First-principles data

r²SCAN+rVV10 predicts that the (100) surface of Be₂SnSiAs₄ in I-4 has a surface energy γ of 1.1 J/m². r2SCAN meta-GGA gives the (01-12) surface of Cu₈Al₇VO₁₆ in R-3m a surface energy γ of 1.0 J/m². r2SCAN meta-GGA gives the (311) surface of sulvanite (Cu₃VS₄) (remark: may be polar) a surface energy γ of 0.7 J/m². r²SCAN+rVV10 predicts that the (110) surface of pyrochlore Ca₂Sb₂O₇ has a surface energy γ of 2.2 J/m². r2SCAN meta-GGA gives the (110) surface of ScGe in Pnma a surface energy γ of 1.2 J/m². r2SCAN meta-GGA gives the (110) surface of Zr₄Re₂N in Fd-3m a surface energy γ of 2.3 J/m². r²SCAN+rVV10 gives the (010) surface of Ca₂LaIr in Cmcm a surface energy γ of 0.6 J/m². r2SCAN meta-GGA predicts that the (111) surface of Rh₃Sn₇ in Im-3m has a surface energy γ of 0.7 J/m². r2SCAN meta-GGA predicts that the (110) surface of SrLaCl₅ in C2/c has a surface energy γ of 0.2 J/m². r2SCAN meta-GGA gives the (20-25) surface of ilmenite-type CuVO₃ in R-3 a surface energy γ of 0.6 J/m². r2SCAN meta-GGA gives the (01-12) surface of Zr₃Co in P-3m1 a surface energy γ of 1.5 J/m². RPBE gives the (001) surface of PdAu₂Se in Cmcm a surface energy γ of 0.0 J/m².